Task: estimate the PET-OMat-S (machine-learned potential) result for La$_3$Bi$_6$SbAs$_2$ (space group C2/m) (biaxially strained by -0.5% in the (010) plane) (remark: doubtful: it relaxed to a cell whose proportions differ from the given one's by over 8%).
Answer: atomic volume 29.6 Å³/atom

Task: estimate the HSEsol result for TaTiRh$_4$Al$_6$ (space group I4/mmm).
Answer: atomic volume 13.9 Å³/atom

Q: What does GFN1-xTB (tight binding) give for In3P2As (space group C222)?
A: The speed of sound (shear waves, polycrystal) is 2.076 km s⁻¹ and the θ$_D$ from the mean sound velocity is 231.5 K.

Task: estimate the HSE06 result for Ir$_5$Rh (space group P4/mmm).
Answer: near-Fermi-level density of states (DOS, window half-width ≈ 0.2 eV) 0.741 states/eV per atom